Q: What does transition-state theory on ωB97M(2)//PBE0-D3(BJ) give for the gas-phase reaction SiH2Cl2 + HF → SiHFCl2 + H2 (remark: not checked against measurements; the barrier from the reactants' complex may be much higher)?
A: The log10 of the pseudo-first-order rate coefficient (s⁻¹) at 200 °C under 100 Pa of the co-reactant is -11.2, the log10 of the pseudo-first-order rate coefficient (s⁻¹) at 300 °C under 100 Pa of the co-reactant is -8.7 and the log10 of the pseudo-first-order rate coefficient (s⁻¹) at 400 °C under 100 Pa of the co-reactant is -6.9.

Task: estimate the transition-state theory on ωB97M-V//PBE0-D3(BJ) result for the gas-phase reaction SiMe(OMe)3 + H2O → Si(OH)(OMe)3 + CH4 (remark: not checked against measurements; the barrier from the reactants' complex may be much higher).
Answer: log10 of the pseudo-first-order rate coefficient (s⁻¹) at 200 °C under 100 Pa of the co-reactant -17.5, log10 of the pseudo-first-order rate coefficient (s⁻¹) at 300 °C under 100 Pa of the co-reactant -14.2 and log10 of the pseudo-first-order rate coefficient (s⁻¹) at 400 °C under 100 Pa of the co-reactant -11.8

Task: estimate the transition-state theory on r2SCAN-D4//PBE0-D3(BJ) result for the gas-phase reaction Sb(SiMe3)3 + NH3 → Sb(SiMe3)2(NH2) + SiHMe3 (remark: not checked against measurements; the barrier from the reactants' complex may be much higher).
Answer: log10 of the pseudo-first-order rate coefficient (s⁻¹) at 200 °C under 100 Pa of the co-reactant -21.3, log10 of the pseudo-first-order rate coefficient (s⁻¹) at 300 °C under 100 Pa of the co-reactant -17.1 and log10 of the pseudo-first-order rate coefficient (s⁻¹) at 400 °C under 100 Pa of the co-reactant -14.1

Task: estimate the transition-state theory on ωB97M-V//PBE0-D3(BJ) result for the gas-phase reaction Hf(NEt2)4 + H2S → Hf(NEt2)3(SH) + HNEt2 (remark: not checked against measurements; the barrier from the reactants' complex may be much higher).
Answer: log10 of the pseudo-first-order rate coefficient (s⁻¹) at 200 °C under 100 Pa of the co-reactant 0.4, log10 of the pseudo-first-order rate coefficient (s⁻¹) at 300 °C under 100 Pa of the co-reactant 0.6 and log10 of the pseudo-first-order rate coefficient (s⁻¹) at 400 °C under 100 Pa of the co-reactant 0.7

Task: estimate the transition-state theory on PBE0-D3(BJ) result for the gas-phase reaction Mn(EtCp)2 + HF → Mn(EtCp)F + EtCpH (remark: not checked against measurements; a ground state's spin is unsure; the products need a change of spin; the barrier from the reactants' complex may be much higher).
Answer: log10 of the pseudo-first-order rate coefficient (s⁻¹) at 200 °C under 100 Pa of the co-reactant -9.3, log10 of the pseudo-first-order rate coefficient (s⁻¹) at 300 °C under 100 Pa of the co-reactant -7.1 and log10 of the pseudo-first-order rate coefficient (s⁻¹) at 400 °C under 100 Pa of the co-reactant -5.6

Q: What does transition-state theory on r2SCAN-D4//PBE0-D3(BJ) give for the gas-phase reaction Rh(MeCp)(CO)2 + NH3 → Rh(NH2)(CO)2 + MeCpH (remark: not checked against measurements; the saddle lies below the separated products; the barrier from the reactants' complex may be much higher)?
A: The log10 of the pseudo-first-order rate coefficient (s⁻¹) at 200 °C under 100 Pa of the co-reactant is -10.2, the log10 of the pseudo-first-order rate coefficient (s⁻¹) at 300 °C under 100 Pa of the co-reactant is -7.2 and the log10 of the pseudo-first-order rate coefficient (s⁻¹) at 400 °C under 100 Pa of the co-reactant is -5.8.

Q: What does transition-state theory on ωB97M-V//PBE0-D3(BJ) give for the gas-phase reaction Ga(NEtMe)3 + HF → GaF(NEtMe)2 + HNEtMe (remark: not checked against measurements; the reactants first form a complex; the barrier from the reactants' complex may be much higher)?
A: The log10 of the pseudo-first-order rate coefficient (s⁻¹) at 300 °C under 100 Pa of the co-reactant is 6.4 and the log10 of the pseudo-first-order rate coefficient (s⁻¹) at 400 °C under 100 Pa of the co-reactant is 5.7.

Task: estimate the transition-state theory on CCSD(T)//PBE0-D3(BJ) result for the gas-phase reaction SiMe3(OMe) + H2O → SiMe2(OH)(OMe) + CH4 (remark: not checked against measurements; the barrier from the reactants' complex may be much higher).
Answer: log10 of the pseudo-first-order rate coefficient (s⁻¹) at 200 °C under 100 Pa of the co-reactant -18.8, log10 of the pseudo-first-order rate coefficient (s⁻¹) at 300 °C under 100 Pa of the co-reactant -15.1 and log10 of the pseudo-first-order rate coefficient (s⁻¹) at 400 °C under 100 Pa of the co-reactant -12.6